Calculated properties

According to DFT-r2SCAN, Ba2 Pd1 Si1 (P2_1/m) has a volume of 31.7 Å3/atom.
At the HSE06+TS (on r2SCAN+U+rVV10's structures) level, Co2TiSi4O12 (P-1) (scheme: MBD-FI, parts: layers) shows an interlayer binding energy at the HSE06+TS level of 22.2 meV Å⁻².